First-principles data

| crystal | case | theory | remark | ΔBE(Hf 4f7/2) vs. the substrate peak [eV] |
|---|---|---|---|---|
| bare monoclinic-phase HfO<sub>2</sub> (001) substrate | surface Hf atom (bonded to 4 O, and to O of the adsorbate; 0.9 Å below the adsorbate-free surface's top heavy atom) beside reacted HCOOH (split into CHO2 (on Hf) and H (on O)), coverage 0.95 × 10¹⁴ cm⁻² | PBEsol ΔSCF on r²SCAN+rVV10 geometries | its lab check passed, but had no case like this; the surface is metastable, as it has a lower form; other products may be lower; less sure for a transition metal in a compound | 0.15 |